{"compound": "amorphous HfO2 with 6.7 OH per 100 Å² of surface", "system": "reaction O-H* + LaCp3 → O-La(C5H5)2* + CpH (LaCp3 = tris(cyclopentadienyl)lanthanum) at a full inhibitor layer of (dimethylamino)trimethylsilane (bound by SiMe3(NMe2) + H* → SiC3H9* + C2H7N; 2.5 per nm²), less one molecule per cell,, supercell area 1.19 nm², p_gas = 10 Pa", "method": "transition-state theory on rev-vdW-DF2//r²SCAN+rVV10", "remark": "not checked against measurements; one patch of a glass that a learned potential made; with estimated vibrations", "Arrhenius activation energy of the surface reaction starting from the adsorbed state at 250 °C [eV]": 1.09, "log10 of the rate constant from the adsorbed state in s⁻¹ at 250 °C": 2.6, "log10 kr (reverse reaction, kr in s⁻¹) at 250 °C": 8.2, "log10 γ (γ = reaction probability per collision) at 250 °C": -6.6}
{"compound": "bare (110) face of copper", "system": "reaction [C6H6N]* + MoO2Cl2 → Cl* + [C6H6N]MoO2Cl at a full inhibitor layer of aniline (bound by aniline → C6H6N* + ½ H2; 3.7 per nm²), supercell area 1.08 nm², p_gas = 10 Pa", "method": "transition-state theory on rev-vdW-DF2//r²SCAN+rVV10", "remark": "not checked against measurements; from a constrained structure, not a true saddle; the top may be a constrained point on the way into the layer; with estimated vibrations", "Arrhenius activation energy of the surface reaction starting from the adsorbed state at 400 °C [eV]": 0.63, "log10 of the rate constant from the adsorbed state in s⁻¹ at 400 °C": 7.4, "log10 γ (γ = reaction probability per collision) at 400 °C": -5.7}